First-principles data

LAK on r2SCAN geometries gives Ge-substituted AlN (P63mc, Al-site dopant fraction 6.25%, dopant concentration 3.0×10²¹ cm⁻³) (periodic array of neutral dopants, at the undoped r2SCAN lattice, no spin-orbit coupling) (remark: not checked against measurements; its carriers are neither clearly free nor bound) a calculated Ge s in-gap level position (majority spin, mean) relative to the valence band maximum of 4.91 eV, a calculated majority-spin Ge s gap-level bottom above the VBM of 4.61 eV, a calculated upper edge of the majority-spin Ge s in-gap level relative to the VBM of 5.27 eV, an occupation of the majority-spin Ge s level in the band gap of 76 % and a Ge character of the majority-spin Ge s level in the band gap of 36 %.